Task: estimate the SCAN result for 4H(b)-Se2Ta (-2.4% [11-20] uniaxial strain).
Answer: calculated band gap 0.0 eV
As measured, unstrained Se2Ta (2H, P63/mmc) has a band gap of 0 eV (a metal, no gap).

Q: What does HSE give for Ti3InN [Pm-3m] (-2.4% biaxial strain in the (111) plane)?
A: The calculated band gap is 0.0 eV.

Q: What does GGA-PBEsol give for Ag2MgSe4Te [#74]?
A: The calculated band gap is 0.0 eV.

Task: estimate the mTASK result for H4NiTl2 [#139].
Answer: calculated band gap 0.0 eV